First-principles data

At the r2SCAN+rVV10 level, K2ZnS2 in Ibam, No. 72 shows a shortest Zn–S bond length of 2.37 Å and a shortest K–S bond length of 3.17 Å. At the r2SCAN level, Sc3WRu4 in R-3m, No. 166 shows a Re εr at 633 nm wavelength of 8.1 and an imaginary part of the relative permittivity at 633 nm of 31. According to r2SCAN+rVV10, RhSe4 in P21/c, No. 14 has an intensity reflection coefficient at 450 nm of 42 %, an intensity reflection coefficient at 550 nm of 45 %, an intensity reflection coefficient at 633 nm of 42 % and an intensity reflection coefficient at 650 nm of 42 %. At the r2SCAN+U+rVV10 level, CsTl2Mn3Cl9 in R-3m, No. 166 shows an effective mass of holes in the a–b plane of 4.6 m_e. According to r2SCAN shifted to the HSE06 gap, RbNpSbO6 in Imma, No. 74 has a na(589 nm) of 2.03, a refractive index nb at 589 nm of 2.06 and a refractive index along the c axis at 589 nm of 2.02. At the r2SCAN level, MnPdAu in Cm, No. 8 shows an elastic stiffness C46 of -5.3 GPa. According to r2SCAN, Ba3Pt4Zn4 in I-43m has a L* of 76, a CIELAB a* of -3, a CIELAB yellow-blue coordinate b* of 2 and a CIELAB chroma C* of 4. At the r2SCAN level, MgIr2Sn in Fm-3m, No. 225 shows an imaginary part of the interband dielectric function at 3 eV of 11 and an imaginary part of the interband dielectric function at 5 eV of 6.2. According to r2SCAN, Y5BiS4 in C2/m, No. 12 has an avg. Bader charge (Y) of 1.71 e, an avg. Bader charge (Bi) of -1.70 e and an avg. Bader charge (S) of -1.72 e. According to r2SCAN, La2Au2Al in C2/m, No. 12 has a G of 17.2 GPa, a modulus of elasticity of 47.8 GPa, a Poisson coefficient of 0.39, a ρ of 9.19 g cm⁻³, a bulk modulus under hydrostatic loading of 70.2 GPa and a universal anisotropy index A^U of 1.0. At the r2SCAN level, Ca2Pd2Sn in Fdd2, No. 43 shows a shortest Pd–Sn bond length of 2.64 Å and a shortest Ca–Pd bond length of 3.04 Å. According to r2SCAN+U, CuCoPdO4 in Imma, No. 74 has a hole effective mass along c of 3.4 m_e, a hole effective mass along the a axis of 5.0 m_e and a mh* (∥ b) of 5.5 m_e. At the r2SCAN level, Co2MnSe4 in C2/m shows a volume per atom of 18.1 Å³ per atom. According to r2SCAN, CaIrZnIn in C2/m, No. 12 has an unscreened intraband plasma energy of 4.16 eV, an unscreened plasma energy (minimum over polarisation directions) of 2.66 eV, a lowest-energy plasmon of 12.50 eV, a plasmonic quality factor −ε1/ε2 at 633 nm of 0.28, a percentage of solar radiation absorbed by an opaque slab of 40 % and a T_vis of a 10 nm film of 29 %. At the r2SCAN+rVV10 level, C8H12Cl4N4S2Zn in P-1, No. 2 shows a m*_DOS (electrons) of 2.3 m_e, a NC (300 K) of 8.5e+19 cm^-3, a ΔE to next CB of 0.06 eV, a hole effective mass mh* of 2.8 m_e, a hole DOS effective mass of 2.7 m_e and a valence band effective density of states Nv at room temperature of 1.1e+20 cm^-3. According to r2SCAN, MgAl8 in I4/mmm, No. 139 has an unscreened intraband plasma energy of 10.41 eV, a lowest-energy plasmon of 15.47 eV, a plasmonic quality factor −ε1/ε2 at 633 nm of 1.7, a percentage of solar radiation absorbed by an opaque slab of 10 %, a T_vis of a 10 nm film of 8 % and a spectral width of the hyperbolic regime of 0.00 eV. According to r2SCAN+rVV10, RbBiSnS3 in P21/m has a shortest Sn–S bond length of 2.60 Å, a shortest Bi–S bond length of 2.81 Å and a shortest Rb–S bond length of 3.28 Å. At the r2SCAN level, Pd2Pt3Ga in C2/m shows an unscreened intraband plasma energy of 4.84 eV, an unscreened plasma energy (minimum over polarisation directions) of 3.67 eV, a plasmonic quality factor −ε1/ε2 at 633 nm of 0.63, a percentage of solar radiation absorbed by an opaque slab of 29 %, a T_vis of a 10 nm film of 21 % and a spectral width of the hyperbolic regime of 0.00 eV. According to r2SCAN+U, Co3Ti3Te2O16 in Cm has a net spin moment μS from a spin-orbit calculation of 3.00 μB per formula unit. At the r2SCAN+rVV10 level, Rb2Pb2S3 in C2/c, No. 15 shows an avg. Bader charge (Rb) of 0.80 e, an avg. Bader charge (Pb) of 0.84 e and an avg. Bader charge (S) of -1.09 e. According to r2SCAN, LaNiPt4 in P6/mmm, No. 191 has a magnetization M of 0.08 μB per atom. According to r2SCAN, YAuIn in P63/mmc, No. 194 has a Drude plasma frequency of 5.64 eV, an RMS Fermi velocity of 7.96 ×10⁵ m/s, a ρ·λ of 12.7 ×10⁻¹⁶ Ω m², a ħω_p,min of 5.03 eV, an ωp,max of 6.71 eV and a product of resistivity and electron mean free path along the most favourable axis of 9.15 ×10⁻¹⁶ Ω m². According to HSE06, Ag3Te2 in P-421m, No. 113 has a calculated band-gap energy of 0.00 eV. According to r2SCAN, CrSn3(PO4)6 in R3 has a calculated band-gap energy of 0.91 eV.